{"compound": "beta-Si3N4", "system": "Al-Si pair (AlSi–SiN), charge +1, spin 1/2, on the N site with 3 Si at a mean 1.73 Å, about C1 symmetry, nucleus: N with 2 Si at 1.70 to 1.71 Å and 1 Al at 1.78 Å, 2.94 Å from the atom with the most spin", "method": "hybrid DFT (HSE06)", "remark": "this charge is never the stable one", "principal ¹⁴N hyperfine value (smallest in size) [MHz]": 19.2, "principal ¹⁴N hyperfine value (middle in size) [MHz]": 19.4, "principal ¹⁴N hyperfine value (largest in size) [MHz]": 31.7, "core-polarization part of the isotropic ¹⁴N hyperfine coupling [MHz]": -3.74}
{"compound": "BN", "space_group": "F-43m", "system": "C-H pair (C_N–H_i), charge -1, spin 1/2, about Cs symmetry, nucleus: N with 1 H at 1.04 Å and 3 B at 1.53 Å, 2.38 Å from the atom with the most spin", "method": "hybrid DFT (HSE06)", "remark": "this charge is never the stable one", "principal ¹⁴N hyperfine value (smallest in size) [MHz]": 34.8, "principal ¹⁴N hyperfine value (middle in size) [MHz]": 34.8, "principal ¹⁴N hyperfine value (largest in size) [MHz]": 45.5, "core-polarization part of the isotropic ¹⁴N hyperfine coupling [MHz]": -2.92}
{"compound": "alpha-quartz SiO2", "system": "N-Na pair (N_O–Na_i), charge -1, spin 1/2, about C1 symmetry, nucleus: N with 2 Si at 1.62 to 1.63 Å and 1 Na at 2.28 Å, part of the defect, 4.49 Å from the atom with the most spin", "method": "hybrid DFT (HSE06)", "remark": "this charge is never the stable one", "principal ¹⁴N hyperfine value (smallest in size) [MHz]": 0.64, "principal ¹⁴N hyperfine value (middle in size) [MHz]": 0.65, "principal ¹⁴N hyperfine value (largest in size) [MHz]": 1.34, "core-polarization part of the isotropic ¹⁴N hyperfine coupling [MHz]": -0.13}
{"compound": "AlN", "system": "Ge-O pair (GeAl–ON), charge +1, spin 1/2, about Cs symmetry, nucleus: N with 1 Ge at 1.89 Å and 3 Al at 1.90 to 1.93 Å, 1.89 Å from the atom with the most spin, mean of 2 alike", "method": "hybrid DFT (HSE06)", "remark": "this charge is never the stable one", "principal ¹⁴N hyperfine value (smallest in size) [MHz]": 20.0, "principal ¹⁴N hyperfine value (middle in size) [MHz]": 20.1, "principal ¹⁴N hyperfine value (largest in size) [MHz]": 33.2, "core-polarization part of the isotropic ¹⁴N hyperfine coupling [MHz]": -3.79}